Simulation summary

RuCoSi2, film, in (001) orientation,, about 9 Å thick, with Ir for the outermost Ru by GGA-PBE -> electronic density of states near the Fermi level (within about 0.2 eV) 0.574 states/eV per atom